Calculated properties

When an atomically thin sheet of ZnSn3O4 (fixed CdSn3O4 cell) is calculated with DFT-r2SCAN (remark: doubtful), the valence band maximum below the vacuum level is 5.43 eV.
We ran revPBE on tetragonal ordered Si0.5Sn0.5 [#119] and found that its DOS within ~0.2 eV of EF is 0.399 states/eV per atom and its ⟨vF⟩ is 12.46 10⁵ m/s.
When tetragonal ordered GaP0.5As0.5 [#115] (fixed Al2PAs cell) is calculated with DFT-PBE, the bulk elastic modulus is 70 GPa.
We ran DFT-PBE on tetragonal TiHf2C2N [#107] (uniaxial strain ε = -4.5% along [110]) and found that its DOS within ~0.2 eV of EF is 0.233 states/eV per atom.
When La2MnFeO6 [P4/mmm] is calculated with DFT-PBE, the lattice parameter a is 3.871 Å, the c lattice constant is 7.803 Å, the volumetric mass density is 6.881 g/cm^3 and the mean distance to the closest neighbouring atom is 2.091 Å.
We ran PET-MAD-S 1.6 (machine-learned potential) on cubic Ag2HgBi [#216] (remark: without LO-TO splitting) and found that its highest phonon wavenumber at q = 0 (without LO–TO splitting) is 73 1/cm.
We ran DFT-PBEsol on cubic Ti3NbN4 [#221] and found that its mean atomic volume is 9.6 Å³/atom.
When cubic Li2AgTl [#225] is calculated with DFT-PBEsol, the mean atomic volume is 17.0 Å³/atom.
When trigonal HfWSi [#156] is calculated with vdW-DF2, the DOS within ~0.2 eV of EF is 0.508 states/eV per atom, the ⟨vF⟩ is 3.486 10⁵ m/s, the polycrystalline shear modulus in the Voigt-Reuss-Hill approximation is 39.72 GPa, the E_VRH is 108.7 GPa, the elastic stiffness constant C11 is 183.1 GPa and the elastic stiffness constant C12 is 93.78 GPa.
We ran DFT-r2SCAN on tetragonal ordered SrHf0.5Ti0.5O3 [#123] (at 3 gigapascals) and found that its mean atomic volume is 12.8 Å³/atom.
When a sheet of TaTeSe (+2.4% uniaxial strain in its plane, at right angles to a shortest lattice vector) is calculated with DFT-PBEsol, the DOS within ~0.2 eV of EF is 0.871 states/eV per atom, the E_strain is 4.990 meV per atom and the uniaxial membrane stress (negative in compression) is 2.079 N/m.
When SiGe [P-6m2] is calculated with GW (G₀W₀@PBE), the theoretical bandgap energy is 0.86 eV. Measurements on Si0.5Ge0.5 (alloy, amorphous) find an optical gap of 1.45 eV (film, hydrogenated a-Si,Ge:H, about 50 at.% Ge, glow discharge, Tauc plot).
We ran r²SCAN+D3(BJ) on trigonal HfSnS4 [#156] and found that its average electron effective mass is 0.57 m_0.
We ran DFT-PBEsol on tetragonal HfZr2Nb2N5 [#107] (at 20 gigapascals) and found that its mean atomic volume is 10.5 Å³/atom.
When tetragonal MnCoPt3Ni3 [#115] is calculated with DFT-PBE, the lattice parameter a is 3.737 Å, the c lattice constant is 7.554 Å, the volumetric mass density is 13.78 g/cm^3 and the mean distance to the closest neighbouring atom is 2.593 Å.
We ran DFT-PBE on tetragonal IrCo2PdSi8 [#123] and found that its volumetric mass density is 6.195 g/cm^3, its mean distance to the closest neighbouring atom is 2.355 Å, its lattice parameter a is 3.847 Å, its c lattice constant is 11.61 Å and its ⟨d⟩ from the Ir site to its 8 NNs is 2.469 Å.